Ca2Ag2Si in Immm, No. 71 by r2SCAN meta-GGA → plasma frequency 2.92 eV, rms Fermi velocity 5.30 ×10⁵ m/s, resistivity times mean free path 32.5 ×10⁻¹⁶ Ω m², lowest plasma frequency 2.30 eV, highest plasma frequency 3.34 eV, resistivity times mean free path along best axis 27.9 ×10⁻¹⁶ Ω m²
NbFeAs in F-43m, No. 216 by r2SCAN meta-GGA → electrons per atom (filled shells, As 4p) 3.7, band centre from the valence band top (filled shells, As 4p) -4.26 eV